Simulation summary

Within r²SCAN, Ti3Pt4Zn2 (space group C2/m) is found to have a titanium 3d density of states at the Fermi energy per eV per titanium atom of 1.36, a platinum 5d density of states at the Fermi energy per eV per platinum atom of 0.28 and a zinc 3d density of states at the Fermi energy per eV per zinc atom of 0.008.